When MoO(OH)Br2 adsorbed on Si-terminated Mo5Si3(110) is calculated with RPBE//rev-vdW-DF2 (remark: the same calculation in rev-vdW-DF2 missed its lab check; some starts fell apart, so it may be short-lived), the energy of formation from Mo(s), HBr(g), H2O(g) and H2(g) is -2.61 eV.
When the band of the C-H stretch of CH3 bonded to N (the 2nd highest in wavenumber of 6 such; 2 modes per cell) at the reacting site after the step Hf(NMe2)4 → Hf(NMe2)3* + NMe2* on bare AlN(10-10) (0.9 nm² cell) is calculated with rev-vdW-DF2 (remark: the product may have lower forms), the harmonic freq. (intensity-weighted avg.) is 3056 1/cm.
When a B interstitial in α-quartz silica (net spin 0 μB at charge +1 and 1 μB at charge 0, in a metastable form at charge +1) is calculated with DD-r2SCAN (remark: one charge is never the lowest (negative U); such values missed their lab check), the ΔE_rel at q = +1, initial geometry q = 0 is 1.60 eV, the S (q = +1, from the q = 0 geometry) is 48, the effective phonon frequency ħΩ for charge state +1 in the +1/0 configuration coordinate diagram is 28 meV, the ΔE_rel at q = 0, initial geometry q = +1 is 1.75 eV, the S (q = 0, from the q = +1 geometry) is 47 and the effective phonon frequency ħΩ for charge state 0 in the +1/0 configuration coordinate diagram is 32 meV.
When Cr substituting for Ge in rutile germania (charge 0, spin 1, about D2h symmetry, nucleus: Ge with 6 O at 1.87 to 1.91 Å, 3.43 Å from the atom with the most spin, mean of 4 alike) is calculated with r2SCAN on HSE06 geometries, the e²qQ/h of ⁷³Ge is 16.3 MHz and the integrated spin magnetization in the atom's Voronoi volume is 0.003 electrons.
We ran HSE06 on r2SCAN geometries on an O atom (bonded to 2 Ga and 1 Zn; 3.59 Å from the defect) at interstitial H (charge -1; as a hydroxyl; nearest metals In at 2.4 Å, Ga at 2.5 Å, Ga at 2.7 Å, In at 2.8 Å and In at 2.8 Å) in amorphous In-Ga-Zn oxide (In:Ga:Zn = 1:4:1) (remark: such values missed their lab check; a learned potential made the glass; metals trap two of the electrons, and in HSE06 such forms are almost never as stable as charge +1; includes a lasting rearrangement of the glass) and found that its electric quadrupole coupling constant C_Q of the O-17 nucleus is 5.80 MHz.
When the reaction MoO2Br2* → MoOBr2* + O* on Si-terminated Mo3Si(110) precovered with 7.4 Br per nm² (1.35 nm² cell) is calculated with harmonic transition-state theory on rev-vdW-DF2 (remark: this method missed its lab check on clean surfaces' barriers; the layer rearranges into a higher form than its reference, and a lower one may exist; no saddle, and the path may rise further; may be too fast, as any rise to the separated fragments isn't counted), the 200 °C forward rate constant, log10(k/s⁻¹) is 3.7, the 300 °C forward rate constant, log10(k/s⁻¹) is 4.9 and the 400 °C forward rate constant, log10(k/s⁻¹) is 5.7.
We ran HSE06 on r2SCAN geometries on a Ga atom (bonded to 5 O; 3.84 Å from the defect) at interstitial H (charge -1; as H on metal; nearest metals Ga at 1.6 Å, Ga at 1.9 Å, Ga at 2.6 Å, Ga at 2.9 Å and Ga at 3.0 Å) in amorphous In-Ga oxide (In:Ga = 1:5) (remark: such values missed their lab check; a learned potential made the glass; usually not the lowest form at this charge) and found that its ⁷¹Ga C_Q is 24.1 MHz.
When vacancy-mediated migration of Re in RhSi (rhodium silicide) (Pnma) (on Rh's site, paired with a vacancy of Rh, axes b < a < c) is calculated with optB86b-vdW on r2SCAN geometries (remark: not checked against measurements; activation energies built on it missed their lab check), the migration barrier E_m (∥ [010]) is 2.92 eV, the upper-bound migration barrier for diffusion in the (001) plane is 3.00 eV, the upper limit on the migration energy for diffusion in all three dimensions is 3.68 eV and the maximum saddle-point energy of the dopant-moving jumps, with the lowest dopant–vacancy pair as zero is 2.92 eV.